DFT results

LAK on r2SCAN geometries gives an O atom (bonded to 1 Ga and 3 Zn; 3.17 Å from the defect) at an O vacancy (charge 0; the missing O was bonded to 1 In and 2 Zn; nearest metals Zn at 1.7 Å, Zn at 1.7 Å, In at 2.5 Å, Ga at 3.6 Å and Zn at 3.6 Å) in amorphous InGaZnO4 quenched at 270 K/ps (remark: such values missed their lab check; a learned potential made the glass) a ¹⁷O quadrupole coupling C_Q (eQV_zz/h) of -3.20 MHz.